Calculations on NiV₂ (space group #69) ((010) in-plane biaxial strain of +2%, no out-of-plane cell relaxation) with r2SCAN meta-GGA yield a density of states within about 0.2 eV of the Fermi level of 1.033 states/eV per atom, a mean Fermi velocity of 3.290 10⁵ m/s, an energy relative to the unstrained cell of 13.83 meV/atom and a mean in-plane stress, positive in tension of 8.520 GPa. With DFT (PBEsol), we obtain for Ra2AsI (space group R-3m) (-1% uniaxial strain along [11-20]) a volume of 43.8 Å³/atom. With DFT (PBEsol), we obtain for ordered MgS₀.₂Te₀.₈ (space group #119) a volume of 30.8 Å³/atom. Calculations on InCsO₂ (space group #166) with DFT (PBEsol) yield a mean electron mass of 0.28 m_e. With DFT (PBEsol), we obtain for CuV₂Ti (space group #216) a lowest optical phonon at the zone centre (negative if imaginary) of 210.3 cm⁻¹, an electron-phonon coupling constant λ of 0.440 and an electrons' mean free path at 300 K of 2.842 nm. Calculations on ScSO (space group #8) with SevenNet-0 (machine-learned potential) yield a volume of 15.3 Å³/atom. With r2SCAN meta-GGA, we obtain for PdZr₂Ge (space group #123) a volume of 18.4 Å³/atom. With vdW-DF-C09, we obtain for Ti2TaNb3 (space group Cmmm) a volume of 17.2 Å³/atom.